Calculations on Cu3TiO4 [C2/m] with r²SCAN+U yield a K/G of 2.92, a longitudinal elastic wave velocity (v_l) of 5.44 km s⁻¹, a v_t of 2.64 km s⁻¹, an average sound velocity of 2.96 km s⁻¹, a Θ_D of 387 K and a κ_L,min of 1.1 W/(m K).

Calculations on Hf2ZrIrAu2Al3 [Amm2] with r²SCAN (remark: metallic, and in good metals electrons carry most of the heat) yield a K/G of 2.08, a longitudinal elastic wave velocity (v_l) of 4.77 km s⁻¹, a v_t of 2.58 km s⁻¹, an average sound velocity of 2.88 km s⁻¹, a Θ_D of 328 K and a κ_L,min of 0.81 W/(m K).

Calculations on C2H3K2O5P [P21/c] with r²SCAN+rVV10 yield a K/G of 1.90, a longitudinal elastic wave velocity (v_l) of 4.46 km s⁻¹, a v_t of 2.48 km s⁻¹, an average sound velocity of 2.76 km s⁻¹, a Θ_D of 359 K and a κ_L,min of 1.0 W/(m K).

With r²SCAN, we obtain for Y4C3 [I-43d, #220] a K/G of 2.88, a longitudinal elastic wave velocity (v_l) of 4.73 km s⁻¹, a v_t of 2.30 km s⁻¹, an average sound velocity of 2.59 km s⁻¹, a Θ_D of 297 K and a κ_L,min of 0.77 W/(m K).

Calculations on LiIO4 [P21/c, #14] with r²SCAN yield a K/G of 1.82, a longitudinal elastic wave velocity (v_l) of 3.64 km s⁻¹, a v_t of 2.05 km s⁻¹, an average sound velocity of 2.28 km s⁻¹, a Θ_D of 279 K and a κ_L,min of 0.73 W/(m K).

With r²SCAN, we obtain for LaMg2Al9 [R-3m, #166] (remark: metallic, and in good metals electrons carry most of the heat) a K/G of 2.24, a longitudinal elastic wave velocity (v_l) of 6.09 km s⁻¹, a v_t of 3.22 km s⁻¹, an average sound velocity of 3.60 km s⁻¹, a Θ_D of 400 K and a κ_L,min of 0.97 W/(m K).

With r²SCAN, we obtain for PrP3O9·3H2O [P-6, #174] a K/G of 1.95, a longitudinal elastic wave velocity (v_l) of 4.97 km s⁻¹, a v_t of 2.74 km s⁻¹, an average sound velocity of 3.05 km s⁻¹, a Θ_D of 412 K and a κ_L,min of 1.2 W/(m K).

With r²SCAN, we obtain for Y5Au4Ga [P4/mmm] (remark: metallic, and in good metals electrons carry most of the heat) a K/G of 2.51, a longitudinal elastic wave velocity (v_l) of 3.80 km s⁻¹, a v_t of 1.94 km s⁻¹, an average sound velocity of 2.17 km s⁻¹, a Θ_D of 227 K and a κ_L,min of 0.53 W/(m K).